First-principles data

formula & space group & case & method & remark & defect formation enthalpy ΔH$_{f}$ [eV] \\
\hline
ordered Cd$_{0.4}$Zn$_{0.6}$Se & R3m, no. 160 & neutral V$_\text{Se}$ (site 2 of 5), 40-atom host supercell, chemical potentials taken from the elemental phases & DFT-HSE06 & - & 3.92 \\
MgCdZn2O4 & Pmm2 & neutral Zn vacancy, 32-atom cell, from the pure elements & DFT-PBEsol & - & 5.82 \\
Ga$_{4}$Al$_{2}$N$_{3}$P$_{3}$ & P2, no. 3 & neutral V$_\text{Al}$ (site 2 of 2), 24-atom host supercell, chemical potentials taken from the elemental phases & DFT (LDA) & doubtful: it includes the strain energy of another functional's geometry & 3.71 \\
Ti$_{4}$TaRu$_{3}$Cu$_{2}$ & Cm, no. 8 & neutral V$_\text{Ti}$ (site 1 of 4), 30-atom host supercell, chemical potentials taken from the elemental phases & DFT-HSE06 & doubtful: it includes the strain energy of another functional's geometry & 3.14 \\
NbMn$_{2}$ Laves phase & - & neutral V$_\text{Mn}$ (site 1 of 2), supercell size: 36 atoms, chemical potential limit: Nb-rich & DFT-r2SCAN & - & 2.33 \\
Cd$_{2}$SnSi$_{2}$O$_{8}$ & C2/m, no. 12 & neutral Sn$_\text{i}$, 26-atom host supercell, chemical potentials taken from the elemental phases & DFT-PBEsol & doubtful: two programs disagree under PBEsol & -0.22 \\
MgZn$_{6}$O$_{7}$ & R3m, no. 160 & neutral V$_\text{O}$ (site 5 of 7), 42-atom host supercell, chemical potentials taken from the elemental phases & DFT-HSE06 & doubtful: it includes the strain energy of another functional's geometry & 3.99 \\
LaZrNi$_{2}$Ge$_{2}$ & P-3m1, no. 164 & neutral V$_\text{Ni}$, 24-atom host supercell, chemical potentials taken from the elemental phases & DFT-PBEsol & - & 1.30 \\
TiNi2Ga & P4/mmm & neutral Ga-on-Ni antisite, 32-atom cell, from the pure elements & DFT-r2SCAN & - & 0.81 \\
In$_{2}$GeSTe$_{2}$ & P3m1, no. 156 & neutral Te$_\text{S}$, 24-atom host supercell, chemical potentials taken from the elemental phases & DFT-HSE06 & doubtful: it includes the strain energy of another functional's geometry & 0.25 \\
Sr$_{2}$PdCu$_{4}$Sb$_{3}$ & P-4m2, no. 115 & neutral Sr$_\text{i}$, 30-atom host supercell, chemical potentials taken from the elemental phases & PET-OMat-S (machine-learned potential) & - & 2.78 \\
InSeS & P2$_{1}$/c, no. 14 & neutral H$_\text{i}$, 24-atom host supercell, chemical potentials taken from the elemental phases & r2SCAN+D3(BJ)-ATM & - & 0.64 \\
WMoSSe3 & P21/m & neutral W-on-Mo antisite, 24-atom cell, from the pure elements & DFT (LDA) & doubtful: it includes the strain energy of another functional's geometry & 0.42 \\
Ca$_{2}$RhAl$_{3}$ & R-3m, no. 166 & neutral Rh$_\text{Al}$, 24-atom host supercell, chemical potentials taken from the elemental phases & PET-OMat-S (machine-learned potential) & - & -0.61 \\
Sc2PbZrO6 & R3 & neutral Pb interstitial, 30-atom cell, from the pure elements & DFT (LDA) & doubtful: it includes the strain energy of another functional's geometry & 4.74 \\
BaAgBiS3 & P21/m & neutral Ag vacancy, 24-atom cell, from the pure elements & DFT-HSE06 & doubtful: it includes the strain energy of another functional's geometry & 1.22 \\
In$_{4}$Al$_{2}$N$_{3}$P$_{3}$ & Cm, no. 8 & neutral V$_\text{In}$ (next to 3 N and 1 P), 36-atom host supercell, chemical potentials taken from the elemental phases & PET-OMat-S (machine-learned potential) & - & 2.90 \\
VCdI$_{4}$ & - & neutral antisite vanadium on the I sublattice (next to 1 Cd and 2 V) in a sheet, 36-atom host supercell, chemical potentials taken from the elemental phases & r2SCAN+D3(BJ)-ATM & doubtful: it includes the strain energy of another functional's geometry & 5.29 \\
Bi$_{3}$AsS$_{3}$ & P2$_{1}$/m, no. 11 & neutral Bi$_\text{S}$ (site 2 of 3), 28-atom host supercell, chemical potentials taken from the elemental phases & PET-OMat-S (machine-learned potential) & - & 1.38 \\
Fe2AlSi & Pm-3m & neutral Al vacancy (8-fold site), 32-atom cell, from the pure elements & PET-OMat-S (machine-learned potential) & - & 2.94 \\
YAg$_{7}$Al$_{5}$ & C2, no. 5 & neutral V$_\text{Ag}$ (next to 5 Ag, 5 Al and 2 Y), 26-atom host supercell, chemical potentials taken from the elemental phases & DFT-HSE06 & doubtful: it includes the strain energy of another functional's geometry & 0.99 \\
Y$_{2}$ScGa$_{9}$ & P4/mmm, no. 123 & neutral V$_\text{Ga}$ (site 3 of 4), 48-atom host supercell, chemical potentials taken from the elemental phases & MACE-MPA-0 (machine-learned potential) & - & 0.83 \\
ordered Hf$_{0.25}$Zr$_{0.75}$Se$_{1.5}$Te$_{0.5}$ & P3m1, no. 156 & neutral Se$_\text{i}$, 36-atom host supercell, chemical potentials taken from the elemental phases & optB88-vdW & doubtful: it includes the strain energy of another functional's geometry & 1.81 \\
Ba2Au3 & R-3m & neutral O interstitial, 35-atom cell, Au-rich & DFT-HSE06 & doubtful: it includes the strain energy of another functional's geometry & -3.13 \\